Computed values

Q: What does r2SCAN+rVV10 give for a (33-1) slab of monoclinic Hg3Se2Te [Cc, monoclinic]?
A: The surface energy γ is 0.29 J/m^2.

Task: estimate the r2SCAN+rVV10 result for LaHfRh [P4/nmm].
Answer: density 9.71 g/cc, decomposition energy (negative if stable) 6 meV/atom, energy of cohesion 6.20 eV atom⁻¹ and DOS(EF) 0.97 per eV per atom